Simulation summary

With GAM, we obtain for Ag₂CuBiO₄ [P1] a calculated band gap of 0.00 eV.
Calculations on ZrSn₂S₆ [R3̄] (on the lattice of ZrSn2Se6) with LDA yield a calculated band gap of 0.00 eV.
Calculations on SnGe5 [P-4m2] with r2SCAN yield a calculated band gap of 0.00 eV.
Calculations on wurtzite AlSb (+1.5% biaxial strain in the (0001) plane) with LDA yield a calculated band gap of 0.70 eV. Experimentally, unstrained AlSb (F-43m) has a band gap of 1.65 eV (300 K).
Calculations on TaMo₃Ru₄Au₄ [Imm2] with HSE06 yield a calculated band gap of 0.00 eV.
Calculations on Ba₂Sc₂P₂C [I4/mmm] (on the lattice of Ba2Sc2P2O) with HISS yield a calculated band gap of 0.00 eV.
With DD-PBE0, we obtain for 2H-MoTe2 [P63/mmc] (-1% biaxial strain in the (0001) plane) a calculated band gap of 1.04 eV. In experiments on unstrained MoTe2 (P63/mmc), the band gap is 1.0 eV (single crystal, resistivity versus temperature).
Calculations on Sr₆Ir₃Zn₂Cd [Cm] with AM05 yield a calculated band gap of 0.00 eV.
With HSE06, we obtain for Ag2SnGeBr6 [R3] (-3% uniaxial strain along [0001]) a calculated band gap of 3.55 eV.
With HSE06, we obtain for YZrCd₂ [P4/mmm] a calculated band gap of 0.00 eV.
With HSE06, we obtain for FeIr₂Mg₃ [P4/mmm] (remark: not the ground state) a calculated band gap of 0.00 eV.
Calculations on CSi₁₁ [P3m1] with GFN1-xTB (tight binding) yield a calculated band gap of 0.00 eV.